Computed values

[HSE06] monoclinic Ir2Bi2TeS (No. 4): ΔH_mix relative to IrBiTe (P213) and IrBiS (P213) = 61.91 meV atom⁻¹
[MS2] rhombohedral Ir4Bi4TeS3 (No. 146) (remark: doubtful: it includes the strain energy of another functional's geometry): ΔH_mix relative to IrBiTe (P213) and IrBiS (P213) = 43.23 meV atom⁻¹
[MS2] rhombohedral Ir4Bi4Te3S (No. 146) (remark: doubtful: it includes the strain energy of another functional's geometry): ΔH_mix relative to IrBiTe (P213) and IrBiS (P213) = 39.35 meV atom⁻¹